Calculated properties

PtCo₈ in I4/mmm, No. 139 | DFT-r2SCAN | magnetic moment per atom 1.72 Bohr magnetons per atom